DFT (PBEsol) predicts that Al substitution for Ni at the (101) TB in MnP-type NiSi (solute coverage of one atom per 1.01 nm²) (remark: not checked against measurements; the solute relaxes over 1 Å off that site) has a ΔE_seg for the lowest-energy segregation site, bulk NiSi substitutional reference (negative = attractive) of -1.71 eV.